Simulation summary

DFT (PBEsol) predicts that perovskite BaZrO3 with 2 La substituting for Ba and 1 Ba vacancy per 8 formula units (lowest arrangement found, stress-free, space group Pm, pseudocubic axes a ≤ b ≤ c, single domain at 0 K and fixed strain) (remark: the same calculation in r2SCAN+rVV10 missed its lab check; the cell is polar, so this may be a frozen ferroelectric's response) has a mean static relative permittivity of 43.8, a static κ along the a axis of 57.3, a zero-frequency dielectric constant for E ∥ b of 37.0 and a static k value in the c direction of 37.0.
DFT (PBEsol) gives perovskite SrTiO3 with 2 Ba for Sr and 2 Hf for Ti in 8 formula units (one quasi-random cell, stress-free, space group Cc, pseudocubic axes a ≤ b ≤ c, single domain at 0 K and fixed strain) (remark: the same calculation in r2SCAN+rVV10 missed its lab check; the cell is polar, so this may be a frozen ferroelectric's response; omits the quantum motion that keeps real SrTiO3 non-polar) a mean static relative permittivity of 69.8, a static κ along the a axis of 82.7, a zero-frequency dielectric constant for E ∥ b of 82.7 and a static k value in the c direction of 44.1.
DFT (PBEsol) predicts that La,H-codoped t-ZrO2 (P42/nmc) with 3.12% La on the cation sublattice and 1.56% H on the anion sublattice (stress-free, one quasi-random Zr31LaO63H cell) (remark: the same calculation in r2SCAN+rVV10 missed its lab check; functionals disagree widely) has a mean strain-clamped static permittivity, electronic plus ionic of 58.3, an ε_min^S (static, smallest principal value) of 20.1, a median principal value of the static relative permittivity tensor, constant strain of 71.1 and a largest principal static dielectric constant at fixed strain of 83.7.
HSE06 hybrid DFT predicts that Pca2₁ ZrO2 with 3.12% Y on cation sites and 1.56% H on anion sites (stress-free, one quasi-random Zr31YO63H cell) has a mean strain-clamped static permittivity, electronic plus ionic of 24.6, an ε_11^S (static, a = long axis) of 20.7, a static relative permittivity ε_r along the b axis at constant strain of 26.3 and a clamped static relative permittivity along the polar axis c of 26.7.
DFT-LDA predicts that (Y, V)-codoped t-HfO2 (P42/nmc) with dopants on 6.25% and 6.25% of cation sites, respectively (stress-free, one quasi-random Hf28Y2V2O64 cell) (remark: the same calculation in r2SCAN+rVV10 missed its lab check; the tetragonal cell is distorted, and is tetragonal only on average; linear only in small fields) has a mean strain-clamped static permittivity, electronic plus ionic of 37.1, an ε_min^S (static, smallest principal value) of 22.7, a median principal value of the static relative permittivity tensor, constant strain of 40.1 and a largest principal static dielectric constant at fixed strain of 48.6.
HSE06 hybrid DFT predicts that (Ba, Ta) co-doped monoclinic HfO2 (P21/c) with 6.25% Ba and 12.5% Ta on the cation sites (stress-free, one quasi-random Hf26Ta4Ba2O64 cell) has a mean strain-clamped static permittivity, electronic plus ionic of 20.3, an ε_min^S (static, smallest principal value) of 16.0, a median principal value of the static relative permittivity tensor, constant strain of 20.9 and a largest principal static dielectric constant at fixed strain of 24.0.
r²SCAN+rVV10 predicts that ferroelectric orthorhombic HfO2 (space group Pca21) with 6.25% of the anion sites occupied by S (stress-free, Hf32O60S4 cell) has a mean strain-clamped static permittivity, electronic plus ionic of 24.4, an ε_11^S (static, a = long axis) of 20.7, a static relative permittivity ε_r along the b axis at constant strain of 24.0 and a clamped static relative permittivity along the polar axis c of 28.6.
DFT (PBEsol) gives Ca-alloyed rock-salt BaO containing 1 Ca in place of Ba per 16 formula units (stress-free, space group R3m, pseudocubic axes a ≤ b ≤ c, single domain at 0 K and fixed strain) (remark: the same calculation in r2SCAN+rVV10 missed its lab check; the cell is polar, so this may be a frozen ferroelectric's response) a mean static relative permittivity of 63.4, a static κ along the a axis of 63.4, a zero-frequency dielectric constant for E ∥ b of 63.4 and a static k value in the c direction of 63.4.
DFT (PBEsol) gives (Mg, W) co-doped monoclinic Hf0.5Zr0.5O2 (P21/c) with 6.25% Mg and 6.25% W on the cation sites (stress-free, one quasi-random Hf14Zr14Mg2W2O64 cell) a mean strain-clamped static permittivity, electronic plus ionic of 20.5, an ε_min^S (static, smallest principal value) of 16.7, a median principal value of the static relative permittivity tensor, constant strain of 21.5 and a largest principal static dielectric constant at fixed strain of 23.3.
DFT-LDA predicts that tetragonal (P42/nmc) Hf0.5Zr0.5O2 with Sn on 6.25% of the cation sites (clamped to the polar phase's (111) plane at -2% biaxial strain, in its own lowest orientation, one quasi-random Hf15Zr15Sn2O64 cell) (remark: the same calculation in r2SCAN+rVV10 missed its lab check; the tetragonal cell is distorted, and is tetragonal only on average) has a mean strain-clamped static permittivity, electronic plus ionic of 35.7, a zero-frequency out-of-plane permittivity, strain-clamped, with the fourfold axis roughly 55° from the film normal of 41.4, an ε_min^S (static, smallest principal value) of 17.5, a median principal value of the static relative permittivity tensor, constant strain of 31.1 and a largest principal static dielectric constant at fixed strain of 58.5.
HSE06 hybrid DFT predicts that monoclinic (P21/c) ZrO2 with C on 3.12% of the anion sites and compensating vacancies on 3.12% of the O sites (stress-free, Zr32C2O60 cell) has a mean strain-clamped static permittivity, electronic plus ionic of 19.3, an ε_min^S (static, smallest principal value) of 17.4, a median principal value of the static relative permittivity tensor, constant strain of 20.2 and a largest principal static dielectric constant at fixed strain of 20.4.
DFT-LDA gives perovskite BaZrO3:Y,F (1 Y_Zr + 1 F_O per 8 f.u.) (lowest arrangement found, stress-free, space group Cm, pseudocubic axes a ≤ b ≤ c, single domain at 0 K and fixed strain) (remark: the same calculation in r2SCAN+rVV10 missed its lab check; the cell is polar, so this may be a frozen ferroelectric's response) a mean static relative permittivity of 43.3, a static κ along the a axis of 46.9, a zero-frequency dielectric constant for E ∥ b of 41.5 and a static k value in the c direction of 41.5.
DFT-LDA predicts that perovskite BaTiO3:Sr,Hf (4 Sr_Ba + 4 Hf_Ti per 8 f.u.) (one quasi-random cell, stress-free, space group P1, pseudocubic axes a ≤ b ≤ c, single domain at 0 K and fixed strain) (remark: the same calculation in r2SCAN+rVV10 missed its lab check; the cell is polar, so this may be a frozen ferroelectric's response) has a mean static relative permittivity of 56.9, a static κ along the a axis of 56.8, a zero-frequency dielectric constant for E ∥ b of 61.8 and a static k value in the c direction of 52.2.
DFT-LDA gives Sr-site co-substituted SrZrO3 perovskite (1 Bi + 1 Li, 8-f.u. cell) (lowest arrangement found, stress-free, space group Pm, pseudocubic axes a ≤ b ≤ c, single domain at 0 K and fixed strain) (remark: the same calculation in r2SCAN+rVV10 missed its lab check; the cell is polar, so this may be a frozen ferroelectric's response) a mean static relative permittivity of 35.3, a static κ along the a axis of 33.6, a zero-frequency dielectric constant for E ∥ b of 34.0 and a static k value in the c direction of 38.2.
DFT-LDA predicts that tetragonal Hf0.5Zr0.5O2:Se (P42/nmc), 6.25% anion-site substitution (stress-free, one quasi-random Hf16Zr16O60Se4 cell) (remark: the same calculation in r2SCAN+rVV10 missed its lab check; the tetragonal cell is distorted, and is tetragonal only on average; linear only in small fields) has a mean strain-clamped static permittivity, electronic plus ionic of 44.4, an ε_min^S (static, smallest principal value) of 21.8, a median principal value of the static relative permittivity tensor, constant strain of 49.4 and a largest principal static dielectric constant at fixed strain of 62.1.
HSE06 hybrid DFT predicts that cation-codoped polar orthorhombic Hf0.5Zr0.5O2 containing Mg (3.12% of cation sites) and Ta (6.25% of cation sites) (stress-free, one quasi-random Zr15Hf14Ta2MgO64 cell) has a mean strain-clamped static permittivity, electronic plus ionic of 23.2, an ε_11^S (static, a = long axis) of 20.0, a static relative permittivity ε_r along the b axis at constant strain of 25.3 and a clamped static relative permittivity along the polar axis c of 24.4.